First-principles data

complex of one oxygen vacancy and 2 fluorine atoms near the a-HfO2/a-InGa3Zn2O8 interface (at a depth of 2.0 Å in amorphous HfO2 from interface 1) was studied in TASK (remark: one site in one model; the glass itself may hold the carrier; includes a wider rearrangement of the stack; the same calculation in HSE06 missed its lab check), where its ε(+2/0) − E_VBM, a-InGa3Zn2O8 equals 0.61 eV.
Within HISS, near-interfacial V_O defect with one N atom added, a-Al2O3 on a-InGa3Zn2O8 (at a depth of 4.9 Å in amorphous InGa3Zn2O8 from interface 1) (remark: one site in one model; the same calculation in HSE06 missed its lab check) is found to have an ε(+1/0) − E_VBM, a-InGa3Zn2O8 of 2.39 eV.